First-principles data

* BaBiVO5 (Cm): G₀W₀@r2SCAN (with r2SCAN's spin-orbit coupling added) calculated spin-orbit-corrected G0W0 minimum direct gap 4.31 eV, calculated energy of the minimum direct gap above E$_g$ in G₀W₀ with SO coupling 0.10 eV
* bismuth orthovanadate (Cc): G₀W₀@r2SCAN (with r2SCAN's spin-orbit coupling added) calculated spin-orbit-corrected G0W0 minimum direct gap 3.92 eV, calculated energy of the minimum direct gap above E$_g$ in G₀W₀ with SO coupling 0.21 eV
* lead titanium oxide (P2/c): G₀W₀@r2SCAN (with r2SCAN's spin-orbit coupling added) calculated spin-orbit-corrected G0W0 minimum direct gap 4.78 eV, calculated energy of the minimum direct gap above E$_g$ in G₀W₀ with SO coupling 0.23 eV
* Mg$_8$GeSi$_3$O$_{16}$ (Pm): G₀W₀@r2SCAN (with r2SCAN's spin-orbit coupling added) calculated spin-orbit-corrected G0W0 minimum direct gap 7.90 eV, calculated energy of the minimum direct gap above E$_g$ in G₀W₀ with SO coupling 0.00 eV
* Li2HgSnTe4 (No. 31): G₀W₀@r2SCAN (with r2SCAN's spin-orbit coupling added) calculated spin-orbit-corrected G0W0 minimum direct gap 1.48 eV, calculated energy of the minimum direct gap above E$_g$ in G₀W₀ with SO coupling 0.00 eV
* Tl2HgSnTe4 (No. 121): G₀W₀@r2SCAN (with r2SCAN's spin-orbit coupling added) calculated spin-orbit-corrected G0W0 minimum direct gap 0.90 eV, calculated energy of the minimum direct gap above E$_g$ in G₀W₀ with SO coupling 0.34 eV
* ZnSc$_2$S$_4$ (Pnma): G₀W₀@r2SCAN (with r2SCAN's spin-orbit coupling added) calculated spin-orbit-corrected G0W0 minimum direct gap 3.16 eV, calculated energy of the minimum direct gap above E$_g$ in G₀W₀ with SO coupling 0.00 eV
* arsenic(III) telluride (P2$_1$/c): G₀W₀@r2SCAN (with r2SCAN's spin-orbit coupling added) calculated spin-orbit-corrected G0W0 minimum direct gap 1.38 eV, calculated energy of the minimum direct gap above E$_g$ in G₀W₀ with SO coupling 0.14 eV
* Hg$_3$Cd$_4$Te$_6$I$_2$ (Cm): G₀W₀@r2SCAN (with r2SCAN's spin-orbit coupling added) calculated spin-orbit-corrected G0W0 minimum direct gap 1.43 eV, calculated energy of the minimum direct gap above E$_g$ in G₀W₀ with SO coupling 0.00 eV
* Sr4Sb2Te (I-42d): G₀W₀@r2SCAN (with r2SCAN's spin-orbit coupling added) calculated spin-orbit-corrected G0W0 minimum direct gap 2.26 eV, calculated energy of the minimum direct gap above E$_g$ in G₀W₀ with SO coupling 0.05 eV
* Fr3KPt2BiSb3 (Pmn21): G₀W₀@r2SCAN (with r2SCAN's spin-orbit coupling added) calculated spin-orbit-corrected G0W0 minimum direct gap 1.29 eV, calculated energy of the minimum direct gap above E$_g$ in G₀W₀ with SO coupling 0.15 eV
* InAlSb$_2$ (P$\bar{4}$m2): G₀W₀@r2SCAN (with r2SCAN's spin-orbit coupling added) calculated spin-orbit-corrected G0W0 minimum direct gap 1.17 eV, calculated energy of the minimum direct gap above E$_g$ in G₀W₀ with SO coupling 0.00 eV
* lithium metaborate (P4$_1$2$_1$2): G₀W₀@r2SCAN calculated spin-orbit-corrected G0W0 minimum direct gap 11.20 eV, calculated energy of the minimum direct gap above E$_g$ in G₀W₀ with SO coupling 0.00 eV
* GaAl$_3$N$_4$ (Pm): G₀W₀@r2SCAN (with r2SCAN's spin-orbit coupling added) calculated spin-orbit-corrected G0W0 minimum direct gap 5.56 eV, calculated energy of the minimum direct gap above E$_g$ in G₀W₀ with SO coupling 0.00 eV
* orthorhombic bismuth triselenide (Pnma): G₀W₀@r2SCAN (with r2SCAN's spin-orbit coupling added) calculated spin-orbit-corrected G0W0 minimum direct gap 1.08 eV, calculated energy of the minimum direct gap above E$_g$ in G₀W₀ with SO coupling 0.00 eV
* Be2Sn2As3P (C2): G₀W₀@r2SCAN (with r2SCAN's spin-orbit coupling added) calculated spin-orbit-corrected G0W0 minimum direct gap 1.59 eV, calculated energy of the minimum direct gap above E$_g$ in G₀W₀ with SO coupling 0.17 eV